DFT results

Task: estimate the r2SCAN+rVV10 result for AlMe3 adsorbed on Si(100)-(2×1), with one OH and one H on each dimer, and every OH on the same side of the row (non-dissociative adsorption, θ = 0.85 nm⁻²) (remark: at best metastable, as a reacted form is lower in r2SCAN+rVV10).
Answer: E_def(surface) 0.16 eV, molecular deformation energy on adsorption 0.29 eV, interaction energy of the strained adsorbate and surface in the distortion/interaction analysis -1.75 eV and dispersion component of the adsorption energy from the nonlocal correlation functional -0.32 eV

Q: What does r2SCAN+rVV10 give for atomic O adsorbed on amorphous SiO2 with 4.1 Si-CH3 per nm² (θ = 0.69 nm⁻²) (remark: one small patch, and a learned potential made the glass; at best metastable, as a reacted form is lower in r2SCAN+rVV10; a bond of the surface opens)?
A: The E_def(surface) is 3.35 eV, the interaction energy of the strained adsorbate and surface in the distortion/interaction analysis is -5.06 eV, the dispersion component of the adsorption energy from the nonlocal correlation functional is -0.08 eV, the change in zero-point vibrational energy on adsorption is 0.10 eV and the harmonic wavenumber of the highest-frequency adsorbate mode is 970 cm-1.